First-principles data

[LAK on r2SCAN geometries] a-InGaO (In:Ga = 1:2), O atom (bonded to 1 In and 2 Ga; 2.42 Å from the defect) at an O vacancy (charge 0; the missing O was bonded to 4 Ga; nearest metals Ga at 1.8 Å, Ga at 2.1 Å, Ga at 2.3 Å, Ga at 2.3 Å and Ga at 3.2 Å) (remark: such values missed their lab check; a learned potential made the glass): quadrupole coupling C_Q of ¹⁷O = 3.83 MHz
[r2SCAN] InGaZnO4 with an amorphous structure, O atom (bonded to 2 In and 1 Ga; 3.03 Å from the defect) at interstitial H (charge -1; as H on metal; nearest metals In at 1.7 Å, Ga at 2.4 Å, In at 2.6 Å, In at 3.1 Å and In at 3.2 Å) (remark: such values missed their lab check; a learned potential made the glass; usually not the lowest form at this charge): quadrupole coupling C_Q of ¹⁷O = 3.28 MHz, field-gradient asymmetry η = 0.55
[HSE06 on r2SCAN geometries] a-InGaZnO (In:Ga:Zn = 3:1:2), O atom (bonded to 2 In and 2 Zn; 3.07 Å from the defect) at an O vacancy holding one H (charge -1; as H on metal; the missing O was bonded to 2 In, 1 Ga and 1 Zn; nearest metals Zn at 1.9 Å, Ga at 2.0 Å, In at 2.1 Å, In at 2.4 Å and Ga at 3.4 Å) (remark: such values missed their lab check; a learned potential made the glass; it may ionize in a larger cell; metals trap two of the electrons, and in HSE06 such forms are almost never as stable as charge +1): quadrupole coupling C_Q of ¹⁷O = -3.02 MHz
[r2SCAN] amorphous In-Ga-Zn oxide (In:Ga:Zn = 1:3:2), O atom (neighbours Ga at 1.88 Å (which has 5 O), Zn at 2.01 Å (4 O), Zn at 2.02 Å (4 O), Ga at 2.07 Å (4 O); 2.43 Å from the defect) at interstitial H (charge -1; as H on metal; nearest metals Ga at 1.5 Å, Zn at 2.6 Å, Ga at 3.0 Å, Ga at 3.0 Å and Ga at 3.1 Å) (remark: such values missed their lab check; a learned potential made the glass; usually not the lowest form at this charge): quadrupole coupling C_Q of ¹⁷O = -2.36 MHz, field-gradient asymmetry η = 0.50
[LAK on r2SCAN geometries] a-InZnO (In:Zn = 1:1), O atom (bonded to 1 In and 3 Zn; 3.56 Å from the defect) at an O vacancy (charge +2; the missing O was bonded to 1 In and 3 Zn; nearest metals Zn at 2.3 Å, Zn at 2.3 Å, Zn at 2.5 Å, In at 2.5 Å and Zn at 3.0 Å) (remark: such values missed their lab check; a learned potential made the glass): quadrupole coupling C_Q of ¹⁷O = 2.21 MHz
[HSE06 on r2SCAN geometries] a-InGaZnO (In:Ga:Zn = 10:1:1), O atom (bonded to 3 In and 1 Zn; 3.07 Å from the defect) at interstitial H (charge -1; as a hydroxyl; nearest metals In at 2.6 Å, Ga at 2.7 Å, In at 2.7 Å, In at 3.1 Å and Zn at 3.2 Å) (remark: such values missed their lab check; a learned potential made the glass; metals trap two of the electrons, and in HSE06 such forms are almost never as stable as charge +1; includes a lasting rearrangement of the glass): quadrupole coupling C_Q of ¹⁷O = -1.79 MHz
[LAK on r2SCAN geometries] a-InGaO (In:Ga = 1:1), O atom (bonded to 2 In and 1 Ga; 3.11 Å from the defect) at an O vacancy holding one H (charge +1; as H on metal; the missing O was bonded to 4 In; nearest metals In at 2.2 Å, In at 2.3 Å, In at 2.4 Å, In at 2.5 Å and In at 3.7 Å) (remark: such values missed their lab check; a learned potential made the glass): quadrupole coupling C_Q of ¹⁷O = 5.64 MHz
[LAK on r2SCAN geometries] a-InGaZnO (In:Ga:Zn = 2:1:1), O atom (bonded to 1 In, 1 Ga and 1 Zn; to 2 In, 1 Ga and 1 Zn without the defect; 3.49 Å from the defect) at interstitial H (charge +1; as a hydroxyl; nearest metals Zn at 2.3 Å, Zn at 2.3 Å, In at 2.6 Å, Ga at 2.8 Å and In at 3.0 Å) (remark: such values missed their lab check; a learned potential made the glass; the sign means little, as η is near 1): quadrupole coupling C_Q of ¹⁷O = -3.88 MHz